DFT results

r²SCAN gives Sc3PtCu2 (P-3m1) an elastic stiffness C11 of 177 GPa, an elastic stiffness C12 of 84.8 GPa, an elastic stiffness C13 of 78.1 GPa, an elastic stiffness C33 of 180 GPa, an elastic stiffness C44 of 40.6 GPa and an elastic stiffness C14 of -8.1 GPa.